First-principles data

Br4Cl2LuY [C2, no. 5]; r2SCAN+D3(BJ); calculated band gap: 4.38 eV
BaP [P-6m2, no. 187]; HSE; calculated smallest direct gap: 1.254 eV
Fe2CoMn3 [P2/m], at 4 GPa; BLYP; calculated band gap: 0.00 eV
In3Al3As4P2 [Cm], at 1.5 GPa; r²SCAN; volume: 24.1 Å³ per atom
As4LiPt3Sr2 [P-4m2, no. 115]; HSE; energy of formation: -0.93 eV per atom
AgAu5P [P4/mmm, no. 123]; r²SCAN (remark: without LO-TO splitting); top optical phonon: 182 cm⁻¹
AgAlGeS4 [I-4, no. 82]; r²SCAN; energy of formation: -0.70 eV per atom
AsBa2Cu2F2Sb [P4mm, no. 99]; PBEsol+U; density of states within about 0.2 eV of the Fermi level: 0.359 states/eV per atom
Au5Fe [Cmmm, no. 65]; MGGAC (remark: not the ground state); density of states within about 0.2 eV of the Fermi level: 0.415 states/eV per atom; spin polarisation near the Fermi level: -38.41 %; largest spin moment on one atom: 3.319 μB
AuBr2ClK2Rb2 [P2/m, no. 10], (001) plane strained biaxially by +2.4%; LDA; volume: 33.6 Å³ per atom
C18H4Cl4N4S4 [P-1, no. 2], P = 2 GPa; r2SCAN+D3(BJ) (remark: doubtful: the cell isn't fully relaxed); mean electron mass: 1.24 electron masses
SnPTe3 [R-3]; r2SCAN+D3(BJ) (remark: doubtful: it includes the strain energy of another functional's geometry); energy of formation: 0.09 eV per atom
As3Bi3Nb4Ta2 [Cm, no. 8], (100) plane strained biaxially by +1.5%; r²SCAN; density of states within about 0.4 eV of the Fermi level: 0.409 states/eV per atom; energy relative to the unstrained cell: 6.716 meV/atom; mean in-plane stress, positive in tension: 3.579 GPa
MoS4Tl4 [P-43m, no. 215]; GGA-PBEsol; volume: 26.7 Å³ per atom
TiNi6Pb [P4/mmm]; BLYP; density of states within about 0.2 eV of the Fermi level: 0.449 states/eV per atom
LaNi7O12 [Im-3, no. 204], P = 3 GPa; r²SCAN; net moment: 0.35 μB per atom
Al2Fe9Si [P-3m1, no. 164]; PET-OMat-S (machine-learned potential); energy of formation: -0.22 eV per atom
Ag2AlGaO4 [P2/m, no. 10]; revM11; calculated smallest direct gap: 8.364 eV
AuIn2Ni2 [I4mm, no. 107]; optB88-vdW; density of states within about 0.2 eV of the Fermi level: 0.872 states/eV per atom
cubic perovskite lead titanate; GW (G₀W₀@PBE); calculated band gap: 3.06 eV
ordered Cd0.5Zn0.5S [P-4m2, no. 115], (110) plane strained biaxially by -0.8%; GGA-PBEsol; calculated band gap: 1.36 eV
PbTe2 [Pa-3, no. 205]; HSE; calculated band gap: 0.75 eV
SnGe5 [P21/m]; r²SCAN; density of states within about 0.4 eV of the Fermi level: 0.046 states/eV per atom
Zr2CuAu3 [P4mm]; LDA; density of states within about 0.2 eV of the Fermi level: 0.546 states/eV per atom